Simulation summary

Sc2PdCu2, thin film exposing the (110) face, thickness t ≈ 12 Å (ordered-cell indices) by HSE06 => work function 3.78 eV
monoclinic Ni2Zr3Ge4 (010) surface (C2/m), 6.0-Å-thick slab by r²SCAN => work function 4.33 eV
tetragonal LaRhPdSbAs (100) surface (P4/nmm), 4.5-Å-thick slab by r²SCAN+SOC => work function 3.84 eV
orthorhombic RuIr (001) surface (Pmma), 14.1-Å-thick slab by r²SCAN => work function 5.35 eV
La3Bi2Se, (10-10) film, about 12 Å thick (on the ordered crystal's own axes), with As for the outermost Bi by PBEsol => work function 2.99 eV
monoclinic Mg2Au2Ag3 (001) surface (C2/m), 12.9-Å-thick slab by AM05 => work function 3.82 eV
hexagonal Sc6AgTe2 (10-10) surface (P-62m), 6.7-Å-thick slab by rev-vdW-DF2 => work function 3.42 eV
Y5Ir2 (C2/c), (001) surface, 3.5 Å film by v2-sregTM => work function 2.81 eV